Calculated properties

Within HSE06, the (100) SnCdK2S4 surface [C2] (film 7.1 angstroms in thickness) is found to have an electron affinity (EA) of 3.3 eV. A neutral S-on-Te antisite defect (site 1 of 2) in Sn4AsTe2S [P2/m] (supercell of 32 atoms) was studied in HSE06, where its density of states within about 0.4 eV of the Fermi energy equals 0.324 states/eV per atom. Within HSE06+D3(BJ), Ge substituting for Al (site 1 of 3) in InGa4Al3Se8 [P3m1] (1 in 12) is found to have a calculated E_LUMO − E_HOMO of 0.000 eV. CoCaF4 [I41/a] was studied in MACE-MPA-0 (machine-learned potential) (remark: without LO-TO splitting), where its highest Γ-point phonon frequency equals 452 cm-1.